Computed values

Within rev-vdW-DF2, the H-transfer step from adsorbed CH3C(C)CHC(C)CH to the Ru(0001) surface, CH3C(C)CHC(C)CH* → CH3C(C)CHC(C)C* + H* (remark: this method missed its lab check) is found to have an activation barrier relative to the adsorbed reactant of 0.57 eV.
Within optB88-vdW//rev-vdW-DF2, the reaction MoO(CH3)Cl* → Mo(CH3)Cl* + O* on Mo(110) (remark: the same calculation in rev-vdW-DF2 missed its lab check) is found to have an activation barrier relative to the adsorbed reactant of 0.23 eV.